Task: estimate the r²SCAN result for interstitial-type H defect near the interface of a monoclinic HfO2(001) layer on non-crystalline SiO2 (on the a-SiO2 side, 0.9 Å from interface 1, bonds: 1 O at charge +1, 1 Si at charge -1) (remark: one site in one model; the same calculation in HSE06 missed its lab check).
Answer: CTL (+1/-1) relative to the m-HfO2 VBM 3.48 eV